Within DFT-HSE06, Cu2CdGeTe2S2 (C2, #5) is found to have a calculated E_g^dir of 1.13 eV, a calculated fundamental gap including spin–orbit effects of 1.03 eV, a calculated density of 5.42 g/cc and a decomposition energy ΔE_d (compound minus competing phases) of 30 meV/atom. Within DFT-HSE06, Ni2Mn3O8 (C2/m, #12) is found to have a calculated E_g^dir of 3.27 eV, a calculated density of 5.29 g/cc and a decomposition energy ΔE_d (compound minus competing phases) of 19 meV/atom. Within HSE06+D3, LaSbS3 (P21/c, #14) is found to have a calculated E_g^dir of 2.40 eV, a calculated density of 4.96 g/cc and a decomposition energy ΔE_d (compound minus competing phases) of 49 meV/atom. Within DFT-HSE06, Sr2GdRuO6 (P21/c) is found to have a calculated E_g^dir of 2.36 eV.